Calculated properties

crystal; symmetry; theory; result
trigonal NaScS2; P3m1, No. 156; HSE06+BSE; median photon energy hν for optical transitions 5.309 eV
MgPt2In; P4/mmm; RPA@r2SCAN; enthalpy of formation -0.7 eV atom⁻¹